Calculated properties

At the rev-vdW-DF2 level, the band of the bend of SiH bonded to two Ge and Si (2 modes per cell) at the reacting site after the step SiH4(g) → SiH3* + H* (at the two atoms of one dimer (bare Si and bare Si)) on clean Si0.5Ge0.5(001)-2×1 (2.5 nm² cell) (remark: not checked against measurements; the product may have lower forms) shows an integrated IR absorption intensity per cell, polarised along the surface normal of 0.3 km/mol.